DFT results

When Au₉Zn₄ [I4/m] is calculated with r2SCAN meta-GGA, the bulk modulus B is 140 GPa. When the (001) surface of MnCo4Ga5 [P4/mmm] is calculated with r2SCAN meta-GGA, the work function φ is 3.98 eV.